## WOSCl2 (space group Imm2)
r2SCAN+rVV10 results
ΔE_f: -1.28 eV per atom

## monoclinic TaF5 (space group C2/m, no. 12)
HSE06 results
remark: without LO-TO splitting
maximum zone-center phonon frequency (no LO-TO splitting): 755 cm^-1

## ScAlC (space group Cmcm)
r2SCAN results
charge-current spin polarization P_j (majority spin positive): 0.0 %

## cubic LiAl7 (space group Fm-3m, no. 225)
r2SCAN results
net spin moment: 0.00 μ_B/atom